First-principles data

K₂NbCl₂Br₄ (space group C2/m), (001) face, slab thickness = 17.7 Å
functional: PET-OMAD-S (machine-learned potential)
surface formation energy: 0.07 J/m2

MoSTe (space group P6̄m2), phosphorus replacing sulfur (P_S), 1 in every 8 substituted
functional: r²SCAN+rVV10
remark: doubtful
M_tot per cell: 0.234 μ_B
highest spin magnetic moment among all atomic sites: 0.033 μ_B

K₃PtH₅ (space group P4/mbm), gold replacing platinum (Au_Pt), 1 in every 4 substituted
functional: SCAN
computed largest energy gap near the Fermi level: 2.747 eV
computed E_gap (HOMO-LUMO): 0.352 eV

RhTeS2 (space group R-3m), (11-20) surface, 3.5 Å film
functional: r²SCAN+D3(BJ)-ATM+SOC
remark: doubtful: it includes the strain energy of another functional's geometry
surface formation energy: 0.65 J/m2

CoPd₆Zn (space group P4/mmm), neutral palladium-on-cobalt antisite (Pd_Co), 32-atom host supercell
functional: r2SCAN
mean radial shift ⟨Δr⟩ of the defect's first neighbours (negative if inward): 0.032 Å
greatest distance moved by any host atom: 0.033 Å

RaPo₃ (space group P4/mbm), (100) face, slab thickness = 12.3 Å
functional: r2SCAN
E_vac − E_CBM: 3.95 eV

Cs₂AgCuO₄ (space group Amm2), (010) face, slab thickness = 10.4 Å
functional: HISS
E_vac − E_CBM: 1.91 eV

Ag₆ZrSnSe₈ (space group Amm2)
functional: r2SCAN
V/N: 27.3 Å³ per atom

FePdNi (space group I4mm)
functional: PBEsol
density of electronic states g(E) within roughly 0.2 eV on either side of the Fermi level: 0.761 states/eV per atom
⟨v_F⟩: 4.020 10⁵ m/s
near-E_F spin polarization: -53.66 %
VRH shear modulus G: 86.49 GPa
polycrystalline Young's modulus (Hill): 227.6 GPa
single-crystal elastic constant C11: 344.9 GPa

Ta₃Nb₄N₇ (space group I4/mmm)
functional: PBEsol
formation energy from the elements: -1.15 eV atom⁻¹

Y₄In₅Se₃ (space group C2/m)
functional: BLYP
density of electronic states g(E) within roughly 0.4 eV on either side of the Fermi level: 0.440 states/eV per atom

AsP₅, neutral missing phosphorus atom (v_P) (site 4 of 5) in a sheet, 30-atom host supercell
functional: HSE06
remark: doubtful
IP: 5.64 eV